r2SCAN meta-GGA run on Ru2GaAs [#123] finished: average QTAIM atomic volume of Ru = 15.2 Å³, average QTAIM atomic volume of Ga = 11.2 Å³, average QTAIM atomic volume of As = 13.2 Å³
r2SCAN meta-GGA run on CrPaS4 [#15] finished: average QTAIM atomic volume of Cr = 9.7 Å³, average QTAIM atomic volume of Pa = 19.0 Å³, average QTAIM atomic volume of S = 27.6 Å³
r2SCAN+rVV10 run on SrAl2Cl8 [I41/acd] finished: average QTAIM atomic volume of Sr = 18.8 Å³, average QTAIM atomic volume of Al = 4.5 Å³, average QTAIM atomic volume of Cl = 35.5 Å³
r2SCAN+U run on Ce4AmO9 [#44] finished: average QTAIM atomic volume of Ce = 16.0 Å³, average QTAIM atomic volume of Am = 19.6 Å³, average QTAIM atomic volume of O = 13.6 Å³